Calculated properties

Crystal	Functional	Remark	Result
amorphous Ge<sub>37</sub>Te<sub>13</sub>Se<sub>50</sub> (at.%)	r2SCAN with HSE06's shift	a learned potential made the glass; this method failed a lab check: Tauc gap, between like materials	calculated Tauc gap 1.06 eV
amorphous Fe62B26Mo12	DFT-r2SCAN	a learned potential made the glass	density 7.618 g/cm³; mean coordination 11.9; mean bond length 2.476 Å; formation energy 0.0396 eV/atom
amorphous Zn56Sn24W20 oxide	r2SCAN with HSE06's shift	a learned potential made the glass	calculated Tauc gap 3.52 eV; refractive index at 633 nm 2.000
amorphous SnO<sub>2</sub>–Ga<sub>2</sub>O<sub>3</sub>–GeO<sub>2</sub> (79.8 mol% SnO<sub>2</sub>, 12.4 mol% Ga<sub>2</sub>O<sub>3</sub>, 7.9 mol% GeO<sub>2</sub>)	DFT-r2SCAN	a learned potential made the glass	static dielectric constant 14.2
amorphous Ge<sub>30</sub>As<sub>27</sub>Te<sub>43</sub> (at.%)	r2SCAN with HSE06's shift	a learned potential made the glass	refractive index at 1550 nm 4.255
amorphous Fe51Co39B10	DFT-r2SCAN	a learned potential made the glass	density 7.960 g/cm³; mean coordination 12.5; mean bond length 2.503 Å; formation energy 0.0416 eV/atom
amorphous Ge40Sb12Se48	DFT-r2SCAN	a learned potential made the glass	static dielectric constant 20.3
amorphous Si<sub>0.93</sub>Zr<sub>0.07</sub>O<sub>1.48</sub>N<sub>0.35</sub>	DFT-r2SCAN	a learned potential made the glass	static dielectric constant 5.08
amorphous Ge<sub>5</sub>Si<sub>43</sub>Se<sub>45</sub>S<sub>7</sub> (at.%)	DFT-r2SCAN	a learned potential made the glass	static dielectric constant 8.28
amorphous Fe<sub>75</sub>P<sub>25</sub>	DFT-r2SCAN	a learned potential made the glass	density 7.026 g/cm³; mean coordination 12.1; mean bond length 2.551 Å; formation energy -0.150 eV/atom
amorphous S<sub>60</sub>Ge<sub>40</sub>	r2SCAN+rVV10	a learned potential made the glass	density 3.140 g/cm³; Young's modulus 25.5 GPa; mean coordination 2.75; mean bond length 2.272 Å; formation energy -0.247 eV/atom
amorphous Ge<sub>14</sub>Sb<sub>33</sub>Se<sub>53</sub> (at.%)	r2SCAN with HSE06's shift	a learned potential made the glass; this method failed a lab check: Tauc gap, between like materials	calculated Tauc gap 1.05 eV
amorphous Ga<sub>30</sub>Ge<sub>8</sub>Se<sub>62</sub> (at.%)	DFT-r2SCAN	a learned potential made the glass	static dielectric constant 10.9
amorphous Ge29S64Te7	DFT-r2SCAN	a learned potential made the glass	static dielectric constant 6.63
amorphous Al<sub>2</sub>O<sub>3</sub>–GeO<sub>2</sub> (33.3 mol% Al<sub>2</sub>O<sub>3</sub>, 66.7 mol% GeO<sub>2</sub>)	r2SCAN+rVV10	a learned potential made the glass	density 3.836 g/cm³; Young's modulus 95.3 GPa; mean coordination of the cations 4.50; mean bond length 1.797 Å; formation energy -2.38 eV/atom
amorphous Al75Sc15Hf10 oxide	r2SCAN+rVV10	a learned potential made the glass	density 4.094 g/cm³; Young's modulus 148 GPa; mean coordination of the cations 4.93; mean bond length 1.903 Å; formation energy -3.36 eV/atom
amorphous ZrO<sub>2</sub>–La<sub>2</sub>O<sub>3</sub>–Y<sub>2</sub>O<sub>3</sub> (76.5 mol% ZrO<sub>2</sub>, 12.3 mol% La<sub>2</sub>O<sub>3</sub>, 11.1 mol% Y<sub>2</sub>O<sub>3</sub>)	r2SCAN+rVV10	a learned potential made the glass	density 5.602 g/cm³; Young's modulus 114 GPa; mean coordination of the cations 6.52; mean bond length 2.237 Å; formation energy -3.72 eV/atom
amorphous In51Ga19Al15Sn15 oxide	DFT-r2SCAN	a learned potential made the glass	static dielectric constant 13.4
amorphous ZnO-Ga<sub>2</sub>O<sub>3</sub>-In<sub>2</sub>O<sub>3</sub> (molar ratio 81:11.9:7.1)	DFT-r2SCAN	a learned potential made the glass	static dielectric constant 12.7
amorphous Sb14Ge10Te76	r2SCAN+D3	a learned potential made the glass	formation energy 0.0502 eV/atom
amorphous La<sub>2</sub>O<sub>3</sub>–Al<sub>2</sub>O<sub>3</sub> (52 mol% La<sub>2</sub>O<sub>3</sub>, 48 mol% Al<sub>2</sub>O<sub>3</sub>)	r2SCAN+rVV10	a learned potential made the glass	density 5.036 g/cm³; Young's modulus 93.0 GPa; mean coordination of the cations 5.62; mean bond length 2.244 Å; formation energy -3.51 eV/atom
amorphous Sb38Ge19Ag13Te30	r2SCAN+rVV10	a learned potential made the glass	density 6.281 g/cm³; Young's modulus 34.6 GPa; mean coordination 3.64; mean bond length 2.813 Å; formation energy 0.0792 eV/atom
amorphous Ge<sub>9</sub>As<sub>35</sub>S<sub>56</sub> (at.%)	r2SCAN with HSE06's shift	a learned potential made the glass	refractive index at 1550 nm 2.410
amorphous SiO<sub>2</sub>–GeO<sub>2</sub>–La<sub>2</sub>O<sub>3</sub> (76.9 mol% SiO<sub>2</sub>, 20.5 mol% GeO<sub>2</sub>, 2.6 mol% La<sub>2</sub>O<sub>3</sub>)	DFT-r2SCAN	a learned potential made the glass	static dielectric constant 4.82